| formula | system | theory | remark | result |
|---|---|---|---|---|
| P21/c HfO2 with N substituting on 3.12% of anion sites, charge-balanced by O vacancies at 1.56% site concentration | lattice-matched to the (111) plane of the polar phase at 0% biaxial strain, in its own lowest-energy orientation, Hf32O61N2 supercell | HSE06 on r2SCAN+rVV10 geometries | not checked against measurements; the monoclinic phase is strongly distorted | energy relative to the polar orthorhombic Pca2_1 film 7.1 meV per formula unit |
| gas-phase formation of WH2Cl4 and HCl from WHCl5 and H2 by protonolysis | - | PW6B95-D3(BJ)//ωB97X-D3(BJ) | the same calculation in ωB97M-V missed its lab check on transition metals' reaction enthalpies | ΔH of reaction at 298 K 28.1 kJ/mol |
| clean Ti(0001) | ordered monolayer of the phosphonic acid C12H27O3P (R-PO(OH)2 → RPO3H* + ½ H2, R = dodecyl), grafting density 3.37 molecules/nm², 1 per simulation cell | BEEF-vdW on rev-vdW-DF2 geometries | this kind of calculation missed its lab check; r2SCAN+rVV10's magnetism here may be an artefact; such changes were mostly too negative; without spin, though the layer may be magnetic | work function shift relative to the uncoated surface -1.80 eV |
| B incorporated on the Si sublattice where Si-terminated CoSi2(111) meets Ti(0001) in a coincidence lattice | interfacial solute density of one atom per 0.86 nm², 7:12 surface cells in coincidence at 10.9°, titanium layer strained by -2.2% and -2.2% | DFT-PBEsol | the same calculation in r2SCAN missed its lab check; an idealized interface, with no sites tried inside the Ti; the partner has distorted; the fracture surfaces are metastable; may depend strongly on the coverage; the interface was relaxed in a higher electronic state; the conductor would break within itself first | Rice-Wang embrittlement energy per solute atom, signed negative for embrittlers and positive for cohesion enhancers, solute ending up on the CoSi2 fracture surface 0.78 eV |